{"formula": "borophosphosilicate glass with a 3:2:14 molar ratio of boron to phosphorus to silicon (model composition Si28B6P4O75)", "case": "reaction P=O + H2O → P(OH)-OH of one molecule with one P=O bond, at one 1.45 Å bond picked as typical, with the attacked P bonded to O at 1.45, O at 1.57, O at 1.57 and O at 1.58 Å, and the double bond's O to P at 1.45 Å, the 1st of 2 such", "xc": "r2SCAN+rVV10", "remark": "the glass is a bond-switching model", "ZPE(TS) − ZPE(free gas) − ZPE(empty glass) [eV]": 0.01, "ZPE correction to the reaction energy (from the gas-phase molecule and pristine glass) [eV]": 0.15}